First-principles data

Mo3Al [Pm-3n] (Cr3Si-type structure, in shear on (011) along [100], other stresses relaxed) was studied in r2SCAN (remark: this method missed its lab check), where its ideal shear strength τ_max (first peak of true stress vs. strain) equals 24.6 GPa and its τ_ideal/G equals 0.220. scandium trialuminide [#221] (L1₂ structure, shear on (110) along [001], all other stresses relaxed) was studied in r2SCAN (remark: this method missed its lab check; in r2SCAN an instability sets in before the peak), where its ideal shear strength τ_max (first peak of true stress vs. strain) equals 17.2 GPa and its τ_ideal/G equals 0.198. Within optB88-vdW, stannic sulfide [#164] (1T, shear along [2-1-10] on (0001), with the other stress components fully relaxed) (remark: the same calculation in r2SCAN+rVV10 missed its lab check; the indices depend on the axes' setting, which may be turned 180° about c from the usual one) is found to have an ideal shear strength τ_max (first peak of true stress vs. strain) of 0.49 GPa. aluminum monophosphide [#216] (under (111)[11-2] shear, all other stress components relaxed) was studied in RPBE (remark: the same calculation in r2SCAN missed its lab check; another distortion may set in much earlier), where its ideal shear strength τ_max (first peak of true stress vs. strain) equals 6.73 GPa. cadmium(II) selenide [#186] (wurtzite phase, under pure shear stress on the (0001) plane in the [2-1-10] direction) was studied in r2SCAN (remark: this method missed its lab check), where its ideal shear strength τ_max (first peak of true stress vs. strain) equals 2.37 GPa and its τ_ideal/G equals 0.183. carborundum [#216] (under (001)[110] shear, all other stress components relaxed) was studied in PBEsol (remark: the same calculation in r2SCAN missed its lab check), where its ideal shear strength τ_max (first peak of true stress vs. strain) equals 49.4 GPa. Rh₂Si [#62] (Co₂Si-type, b < a < c, (010)[100] shear, all other stress components relaxed) was studied in r2SCAN (remark: this method missed its lab check), where its ideal shear strength τ_max (first peak of true stress vs. strain) equals 13.7 GPa and its τ_ideal/G equals 0.100. Within HSE06 on r2SCAN geometries, cadmium monosulfide [#216] (under (111)[11-2] shear, all other stress components relaxed) (remark: the same calculation in r2SCAN missed its lab check; another distortion may set in much earlier) is found to have an estimated ideal shear strength (ISS) at the peak strain from r2SCAN of 2.75 GPa. Within PBEsol, BaTiO3 [P4mm] (tetragonal perovskite structure, in shear on (011) along [100], other stresses relaxed) (remark: the same calculation in r2SCAN missed its lab check; in r2SCAN the structure is unstable, or nearly so, even before it's strained; the structure may change to another form before the highest stress; earlier instabilities weren't tested) is found to have an ideal shear strength τ_max (first peak of true stress vs. strain) of 13.2 GPa. Within r2SCAN, tungsten monocarbide [#187] (WC-type, (0001)[1-100] shear under a constant hydrostatic pressure of 8 GPa, other stress components relaxed, stress and strain relative to the hydrostatic state) (remark: not checked against measurements) is found to have an ideal shear strength τ_max (first peak of true stress vs. strain) of 39.3 GPa and a shear strain (engineering) at peak stress of 15.7 %. Within RPBE, GaN [F-43m] (in shear on (111) along [11-2], other stresses relaxed) (remark: the same calculation in r2SCAN missed its lab check; another distortion may set in much earlier) is found to have an ideal shear strength τ_max (first peak of true stress vs. strain) of 16.3 GPa.